Within r2SCAN, TaSnTiS₆ (P3m1) is found to have a density of states within about 0.2 eV of the Fermi level of 0.270 states/eV per atom.